First-principles data

- Cu$_5$Hg$_2$Al (I4/mmm): MACE-MPA-0 (machine-learned potential) elastic constant C44 51.65 GPa, Poisson's ratio (Hill average) 0.387, longitudinal speed of sound in a polycrystal 3.597 km/s, transverse speed of sound in a polycrystal 1.544 km/s, elastic Debye temperature 212.3 K
- Ho$_3$Cr$_3$Ga (Cmcm): DFT (PBE) lattice constant a 4.596 Å, lattice constant b 10.47 Å, lattice constant c 12.46 Å
- Mn$_6$Fe$_3$Co$_2$Ni (Cm), 67% unlike-species pairs, Cm ordering: r2SCAN meta-GGA volume 10.1 Å³/atom
- LuScCu2O2Se2 (P4mm): SevenNet-0+D3(BJ) (machine-learned potential) shear modulus (Hill average) 32.58 GPa, Young's modulus (Hill average) 89.15 GPa, elastic constant C11 190.1 GPa, elastic constant C12 88.80 GPa, elastic constant C13 82.98 GPa, elastic constant C33 138.3 GPa
- Ir$_7$Ga$_3$ (C2/m): MACE-MPA-0 (machine-learned potential) energy of formation -0.06 eV/atom
- HfS$_3$ (P2$_1$/m), ε_[010] = -0.5%, uniaxial: HSE06+D3 volume 20.5 Å³/atom
- SrCaMg$_4$Al$_4$N$_8$ (P1): SevenNet-0 (machine-learned potential) volume 12.5 Å³/atom
- Zr$_2$Ta$_2$NbCo (C2/m), ε_[001] = +2%, uniaxial: MS1 calculated band gap 0.00 eV
- VCoGe (Pnma), -2.4% biaxial strain in the (001) plane: DFT-LDA (remark: doubtful: the average over energy may be far from the value at the Fermi level itself, and can even change the other way) density of states within about 0.4 eV of the Fermi level 0.915 states/eV per atom
- BaIrPb (P4/nmm): AM05 (remark: doubtful: it includes the strain energy of another functional's geometry) energy of formation -0.15 eV/atom
- MnReB$_8$ (P2/m): HSE06 hybrid DFT (remark: doubtful) energy of formation -0.05 eV/atom
- Zr2OF5 (Imm2), on the lattice of Ti2OF5: LAK density of states within about 0.2 eV of the Fermi level 0.590 states/eV per atom